DFT results

crystal  symmetry  functional  result
Cs4BaSr3Bi4  I-42m  PET-OMat-S (machine-learned potential)  lowest optical phonon at the zone centre (negative if imaginary) 24.33 cm⁻¹
Al4P2BiSb  P-4m2  DFT (PBEsol)  volume 25.0 Å³ per atom